amorphous SiO2 surface with an OH density of 4.1 nm⁻², reaction O-[C3H9Si]* + TiI4 → O-TiI3* + [C3H9Si]I at a full inhibitor layer of (dimethylamino)trimethylsilane (bound by SiMe3(NMe2) + H* → SiC3H9* + C2H7N; 2.8 per nm²), 1.45 nm² surface unit cell, gas-phase pressure of 10 Pa | transition-state theory on rev-vdW-DF2//r²SCAN+rVV10 (remark: not checked against measurements; one patch of a glass that a learned potential made; the slab has a lower form; with estimated vibrations) | log10 of the rate constant of the reaction from the adsorbed state in s⁻¹ (400 °C): -6.5
amorphous HfO2 surface with an OH density of 6.7 nm⁻², inhibitor layer of p-toluidine (bound by toluidine + OH* → C7H8N* + H2O), 1.19 nm² supercell | HSE06-D3(BJ)//r²SCAN+rVV10 (remark: r2SCAN+rVV10 missed its lab check on layers' densities and losses; one patch of a glass that a learned potential made) | reaction energy per added molecule (from 0 to 0.8 per nm²): 0.01 eV
TiN(100) (clean surface), RuO4 adsorbed on a full inhibitor layer of methanesulfonic acid (bound by MeSO3H → CH3SO3* + ½ H2; 5.6 per nm²), 1.78 nm² supercell | r²SCAN+rVV10 (remark: its electronic state is in doubt; the adsorbed precursor is ionized, so this holds only at about one per cell) | shortest distance from the molecule's Ru to an inhibitor's O: 3.32 Å | height of the precursor's Ru above the undisturbed layer's top heavy atom: 3.0 Å | net Bader charge of the adsorbed molecule: -0.41 e
clean tungsten (110) surface, tetrakis(dimethylamido)hafnium adsorbed on a full inhibitor layer of (tert-butyl)(dimethylamino)dimethylsilane (bound by SiMe2(tBu)(NMe2) → SiC8H20N* + ½ H2; 2.0 per nm²), less one molecule per cell,, 1.48 nm² supercell | r²SCAN+rVV10 | shortest distance from the molecule's Hf to the surface's W: 3.50 Å | shortest distance from the molecule's C to the surface's W: 2.67 Å | shortest distance from the molecule's N to the surface's W: 2.28 Å | height of the precursor's Hf above the undisturbed layer's top heavy atom: -2.4 Å | net Bader charge of the adsorbed molecule: -0.18 e
clean ruthenium (0001) surface, reaction Ru-[C4H10Si]* + HfCl4 → Ru-HfCl3* + [C4H10Si]Cl at a full inhibitor layer of butylsilane (bound by SiH3(nBu) → SiC4H10* + H2; 6.3 per nm²), 1.57 nm² surface unit cell, gas-phase pressure of 10 Pa | transition-state theory on r²SCAN+rVV10 (remark: not checked against measurements; from a constrained structure, not a true saddle; the final products' energy is unknown; the reference layer relaxed to a lower form; with estimated vibrations) | log10 of the net rate per site in s⁻¹, ignoring competing reactions (150 °C): -57.5 | log10 of the net rate per site in s⁻¹, ignoring competing reactions (250 °C): -46.6 | log10 of the net rate per site in s⁻¹, ignoring competing reactions (350 °C): -39.2
clean copper (100) surface, reaction Ru(tmm)(CO)3 → Ru(tmm)(CO)2* + CO* (Ru(tmm)(CO)3 = tricarbonyl(trimethylenemethane)ruthenium), 1.01 nm² supercell | RPBE//r²SCAN+rVV10 (remark: not checked against measurements) | reaction energy (from the separated reactants to the adsorbed products, with the surface annealed): 0.32 eV
wurtzite CoO(0001) with 5.7 bridging OH per nm² (a model of native cobalt oxide), reaction O-H* + HfCl4 → O-HfCl3* + HCl at a full inhibitor layer of (dimethylamino)trimethylsilane (bound by SiMe3(NMe2) + H* → SiC3H9* + C2H7N; 2.8 per nm²), 1.40 nm² surface unit cell, gas-phase pressure of 10 Pa | transition-state theory on r²SCAN+rVV10 (remark: not checked against measurements; from a constrained structure, not a true saddle; the inhibitors move aside, over an unknown barrier; the top may be a constrained point on the way into the layer; with estimated vibrations) | log10 of the prefactor of the reaction from the adsorbed state in s⁻¹ (250 °C): 10.4 | log10 of the rate constant of the reaction from the adsorbed state in s⁻¹ (250 °C): -2.2
a-Si3N4 with an areal density of 4.3 per nm² for NH2 and 4.3 per nm² for NH, reaction N-H* + Ir(MeCp)(chd) → N-Ir(chd)* + MeCpH (Ir(MeCp)(chd) = (1,3-cyclohexadiene)(methylcyclopentadienyl)iridium), 1.16 nm² supercell | rev-vdW-DF2//r²SCAN+rVV10 (remark: r2SCAN+rVV10 missed its lab check on barriers; a higher saddle may lie on the way; its edge-sharing tetrahedra may be unusually reactive; one patch of a glass that a learned potential made; the slab has a lower form) | activation barrier (from the adsorbed state): 1.76 eV | transition-state energy (relative to the separated reactants): 0.94 eV